We ran transition-state theory on rev-vdW-DF2//r2SCAN+rVV10 on the reaction EtI → C2H4I* + H* (by C-H scission, with the H going to the surface's N; EtI = iodoethane) on clean TiN(100) (1.16 nm² cell, gas at 10 Pa) (remark: this method missed its lab check on sticking probabilities; a lower path may exist; with estimated vibrations) and found that its log10 of the rate constant from the adsorbed state in s⁻¹ at 250 °C is 2.7.
We ran rev-vdW-DF2//r2SCAN+rVV10 on triisobutylaluminium adsorbed on a full inhibitor layer of (dimethylamino)trimethylsilane (bound by SiMe3(NMe2) → SiC5H14N* + ½ H2; 1.9 per nm²), less one molecule per cell, on clean ruthenium (0001) surface (1.57 nm² cell) (remark: not checked against measurements) and found that its non-dissociative adsorption energy (negative if bound) is -1.87 eV.
We ran rev-vdW-DF2//r2SCAN+rVV10 on MoCl5 adsorbed on a full inhibitor layer of aniline (bound by aniline → C6H6N* + ½ H2; 2.7 per nm²) on clean tungsten (110) surface (1.48 nm² cell) (remark: not checked against measurements; the inhibitors move aside, over an unknown barrier) and found that its non-dissociative adsorption energy (negative if bound) is -3.38 eV.
We ran transition-state theory on rev-vdW-DF2//r2SCAN+rVV10 on the reaction C4H10O3P* + H2O → BuPO3H2 + OH* at a full inhibitor layer of butylphosphonic acid (bound by BuPO3H2 → PC4H10O3* + H*; 3.8 per nm²) on clean C54-TiSi₂(001) (1.57 nm² cell, gas at 10 Pa) (remark: r2SCAN+rVV10 missed its lab check on layers' densities and losses; the slab has a lower form) and found that its Arrhenius activation energy for product desorption into the gas phase at 250 °C is 2.57 eV and its log10 of the desorption rate constant of the gaseous product in s⁻¹ at 250 °C is -4.0.
When the reaction O-H* + Ru(EtCp)(NC4H4) → O-Ru(EtCp)* + pyrrole (Ru(EtCp)(NC4H4) = (ethylcyclopentadienyl)(pyrrolyl)ruthenium) at a full inhibitor layer of (dimethylamino)trimethylsilane (bound by SiMe3(NMe2) + H* → SiC3H9* + C2H7N; 2.8 per nm²) on a-SiO₂ (4.1 OH/nm²) (1.45 nm² cell) is calculated with r2SCAN+rVV10 (remark: one patch of a glass that a learned potential made; the slab has a lower form), the Bader charge of the reacting Ru atom at the transition state is 0.70 e and the Bader charge of the reacting N atom at the transition state is -1.23 e.
When the reaction O-[C3H9Si]* + Hf(NO3)4 → O-Hf(NO3)3* + [C3H9Si]NO3 at a full inhibitor layer of (dimethylamino)trimethylsilane (bound by SiMe3(NMe2) + H* → SiC3H9* + C2H7N; 2.5 per nm²), less one molecule per cell, on amorphous HfO2 with 6.7 OH per nm² (1.19 nm² cell, gas at 10 Pa) is calculated with transition-state theory on optB88-vdW//r2SCAN+rVV10 (remark: not checked against measurements; one patch of a glass that a learned potential made; with estimated vibrations), the log10 of the rate constant from the adsorbed state in s⁻¹ at 250 °C is -5.4.
When the reaction [C2H3O2]* + MoO2Cl2 → Cl* + [C2H3O2]MoO2Cl* at a full inhibitor layer of acetic acid (bound by AcOH + OH* → C2H3O2* + H2O; 4.1 per nm²) on Mo native oxide, modeled as a-MoO₃ with 4.1 OH/nm² (1.46 nm² cell) is calculated with optB88-vdW//r2SCAN+rVV10 (remark: not checked against measurements; a structure isn't fully relaxed; from a constrained structure, not a true saddle; one patch of a glass that a learned potential made; the reference layer relaxed to a lower form), the apparent barrier (transition state vs. separated reactants) is 0.07 eV and the transition-state energy relative to the adsorbed state is 0.87 eV.
When the reaction C8H18O3P* + H* → C8H18 + HO3P* at a full inhibitor layer of octylphosphonic acid (bound by OctPO3H2 + NH2* → PC8H18O3* + NH3; 4.3 per nm²) on a-Si₃N₄ slab terminated by NH₂ (4.3 nm⁻²) and NH (4.3 nm⁻²) (1.16 nm² cell) is calculated with ωB97M-V//r2SCAN+rVV10 (remark: r2SCAN+rVV10 missed its lab check on layers' densities and losses; its edge-sharing tetrahedra may be unusually reactive; one patch of a glass that a learned potential made; other bonds change too; the slab has a lower form), the reaction energy with products adsorbed is 2.62 eV, the reaction energy including product desorption is 3.31 eV and the desorption energy of the gaseous by-product is 0.69 eV.